DFT results

Mo(NH2)Cl3(ad) → Mo(HCl)(NH)Cl2(ad) step on the Mo/N termination of β-Mo2N(001) by rev-vdW-DF2 => r(N···H) of the scissile bond in the transition structure 1.90 Å, Cl–H distance in the transition state, forming bond 1.34 Å, magnitude of the imaginary vibrational wavenumber at the saddle point, slab kept rigid 129 cm-1, net QTAIM charge on the adsorbate in the transition state -0.90 e, ZPVE correction to the forward barrier height -0.19 eV
the reaction HN(CH3)2* → N(CH3)2* + H* on Mo(110) by rev-vdW-DF2 => r(N···H) of the scissile bond in the transition structure 1.37 Å, magnitude of the imaginary vibrational wavenumber at the saddle point, slab kept rigid 1252 cm-1, net QTAIM charge on the adsorbate in the transition state -0.35 e, ZPVE correction to the forward barrier height -0.22 eV
the reaction N2H4* → NH2NH* + H* on Ru(0001) precovered with 11.8 O per nm², 1.02 nm² cell by rev-vdW-DF2 => r(N···H) of the scissile bond in the transition structure 1.51 Å, magnitude of the imaginary vibrational wavenumber at the saddle point, slab kept rigid 1161 cm-1, net QTAIM charge on the adsorbate in the transition state 0.14 e, ZPVE correction to the forward barrier height -0.26 eV
elementary step CH2NH* → CH2N* + H* at the Hf/N-terminated (100) surface of HfN by rev-vdW-DF2 (remark: the program warned about an electronic state) => r(N···H) of the scissile bond in the transition structure 1.55 Å, magnitude of the imaginary vibrational wavenumber at the saddle point, slab kept rigid 839 cm-1, net QTAIM charge on the adsorbate in the transition state -1.11 e, ZPVE correction to the forward barrier height -0.17 eV
reaction of adsorbed Ti(NH3)Cl4 to give adsorbed Ti(HCl)(NH2)Cl3 on a slab of TiN(100) terminated by N/Ti by rev-vdW-DF2 => r(N···H) of the scissile bond in the transition structure 1.56 Å, Cl–H distance in the transition state, forming bond 1.42 Å, magnitude of the imaginary vibrational wavenumber at the saddle point, slab kept rigid 218 cm-1, net QTAIM charge on the adsorbate in the transition state -0.83 e, ZPVE correction to the forward barrier height -0.16 eV
the reaction CH2NH* → CH2N* + H* on Ni(111) by rev-vdW-DF2 => r(N···H) of the scissile bond in the transition structure 1.47 Å, magnitude of the imaginary vibrational wavenumber at the saddle point, slab kept rigid 1032 cm-1, net QTAIM charge on the adsorbate in the transition state -0.45 e, ZPVE correction to the forward barrier height -0.13 eV
reaction Ta(N(CH3)2)2(NH3)* → Ta(HN(CH3)2)(N(CH3)2)(NH2)* on N-terminated ε-TaN(10-11) by rev-vdW-DF2 => r(N···H) of the scissile bond in the transition structure 1.32 Å, N–H distance in the transition state, forming bond 1.30 Å, magnitude of the imaginary vibrational wavenumber at the saddle point, slab kept rigid 1266 cm-1, net QTAIM charge on the adsorbate in the transition state 0.66 e, ZPVE correction to the forward barrier height -0.13 eV
dissociation of adsorbed CH2NH2 into adsorbed CH2NH and H on Mo/Si-terminated tetragonal MoSi2(110) by rev-vdW-DF2 => r(N···H) of the scissile bond in the transition structure 1.32 Å, magnitude of the imaginary vibrational wavenumber at the saddle point, slab kept rigid 1200 cm-1, net QTAIM charge on the adsorbate in the transition state -1.06 e, ZPVE correction to the forward barrier height -0.21 eV
elementary step NH3* → NH2* + H* at the Co/Si-terminated (100) surface of CoSi by rev-vdW-DF2 => r(N···H) of the scissile bond in the transition structure 1.33 Å, magnitude of the imaginary vibrational wavenumber at the saddle point, slab kept rigid 988 cm-1, net QTAIM charge on the adsorbate in the transition state -0.27 e, ZPVE correction to the forward barrier height -0.17 eV
decomposition CHNH* → HCN* + H* over MnP-structured RhSi (011), Si termination, axes b < a < c by rev-vdW-DF2 => r(N···H) of the scissile bond in the transition structure 1.48 Å, magnitude of the imaginary vibrational wavenumber at the saddle point, slab kept rigid 1226 cm-1, net QTAIM charge on the adsorbate in the transition state -1.27 e, ZPVE correction to the forward barrier height -0.20 eV
CH3NHC(a) → CH3NC(a) + H(a) on the W(110) facet by rev-vdW-DF2 => r(N···H) of the scissile bond in the transition structure 1.41 Å, magnitude of the imaginary vibrational wavenumber at the saddle point, slab kept rigid 1408 cm-1, net QTAIM charge on the adsorbate in the transition state -1.01 e, ZPVE correction to the forward barrier height -0.22 eV
Langmuir–Hinshelwood step NH3* + F* → NH2* + HF* on the (111) surface of Ir precovered with 7.8 F per nm², 1.03 nm² cell by rev-vdW-DF2 (remark: a lower path, on which other bonds change too, may exist) => r(N···H) of the scissile bond in the transition structure 2.04 Å, H–F distance in the transition state, forming bond 0.96 Å, magnitude of the imaginary vibrational wavenumber at the saddle point, slab kept rigid 210 cm-1, net QTAIM charge on the adsorbate in the transition state -0.07 e, ZPVE correction to the forward barrier height -0.12 eV
the reaction NH* → H* + N* on Rh(211) by rev-vdW-DF2 => r(N···H) of the scissile bond in the transition structure 1.46 Å, magnitude of the imaginary vibrational wavenumber at the saddle point, slab kept rigid 1150 cm-1, net QTAIM charge on the adsorbate in the transition state -0.57 e, ZPVE correction to the forward barrier height -0.16 eV
the reaction NH2CH2CH2NH2* → NH2CH2CH2NH* + H* on Al/Ni-terminated NiAl(110) by rev-vdW-DF2 => r(N···H) of the scissile bond in the transition structure 1.61 Å, magnitude of the imaginary vibrational wavenumber at the saddle point, slab kept rigid 483 cm-1, net QTAIM charge on the adsorbate in the transition state -0.64 e, ZPVE correction to the forward barrier height -0.23 eV
dissociation of adsorbed NH2 into NH* and H* on Si-terminated TaSi2(10-12) by rev-vdW-DF2 (remark: the surface itself rearranges) => r(N···H) of the scissile bond in the transition structure 1.44 Å, magnitude of the imaginary vibrational wavenumber at the saddle point, slab kept rigid 1334 cm-1, net QTAIM charge on the adsorbate in the transition state -1.10 e, ZPVE correction to the forward barrier height -0.20 eV
NH2* dissociation to NH* + H* on Si-terminated PtSi(011) (cell axes ordered b < a < c) by rev-vdW-DF2 => r(N···H) of the scissile bond in the transition structure 1.61 Å, magnitude of the imaginary vibrational wavenumber at the saddle point, slab kept rigid 1295 cm-1, net QTAIM charge on the adsorbate in the transition state -1.20 e, ZPVE correction to the forward barrier height -0.18 eV
elementary step NH3(ads) + O(ads) → NH2(ads) + OH(ads) on C54-TiSi2(111) with Si termination by rev-vdW-DF2 => r(N···H) of the scissile bond in the transition structure 1.46 Å, H–O distance in the transition state, forming bond 1.15 Å, magnitude of the imaginary vibrational wavenumber at the saddle point, slab kept rigid 603 cm-1, net QTAIM charge on the adsorbate in the transition state -1.53 e, ZPVE correction to the forward barrier height -0.13 eV
the reaction HN(CH3)2* → N(CH3)2* + H* on Ni-terminated δ-Ni2Si(100) (axes b < a < c) by rev-vdW-DF2 => r(N···H) of the scissile bond in the transition structure 1.46 Å, magnitude of the imaginary vibrational wavenumber at the saddle point, slab kept rigid 1029 cm-1, net QTAIM charge on the adsorbate in the transition state -0.32 e, ZPVE correction to the forward barrier height -0.19 eV
reaction CHNH* → HCN* + H* on Si-terminated ZrSi2(021) (axes c < a < b) by rev-vdW-DF2 => r(N···H) of the scissile bond in the transition structure 1.51 Å, magnitude of the imaginary vibrational wavenumber at the saddle point, slab kept rigid 991 cm-1, net QTAIM charge on the adsorbate in the transition state -1.79 e, ZPVE correction to the forward barrier height -0.22 eV
the reaction NH3* + Cl* → NH2* + HCl* on Ru/Si-terminated CsCl-type RuSi(110) by rev-vdW-DF2 => r(N···H) of the scissile bond in the transition structure 1.93 Å, H–Cl distance in the transition state, forming bond 1.34 Å, magnitude of the imaginary vibrational wavenumber at the saddle point, slab kept rigid 145 cm-1, net QTAIM charge on the adsorbate in the transition state -0.62 e, ZPVE correction to the forward barrier height -0.14 eV
dissociation of adsorbed (CH3)3CNH2 into (CH3)3CNH* and H* on Si-terminated Mo5Si3(110) by rev-vdW-DF2 => r(N···H) of the scissile bond in the transition structure 1.46 Å, magnitude of the imaginary vibrational wavenumber at the saddle point, slab kept rigid 1200 cm-1, net QTAIM charge on the adsorbate in the transition state -0.27 e, ZPVE correction to the forward barrier height -0.17 eV
dissociation of adsorbed CH3NHCH2CH2N(CH3)CH3 into CH3N(CH3)CH2CH2NCH3* and H* on Si-terminated CoSi2(111) by rev-vdW-DF2 => r(N···H) of the scissile bond in the transition structure 1.48 Å, magnitude of the imaginary vibrational wavenumber at the saddle point, slab kept rigid 1103 cm-1, net QTAIM charge on the adsorbate in the transition state -0.45 e, ZPVE correction to the forward barrier height -0.24 eV